First-principles data

Crystal	Space group	Functional	Hull distance [meV/atom]	ρ [g/cc]
FeGeF4	Pmn21	r2SCAN+U	142	3.92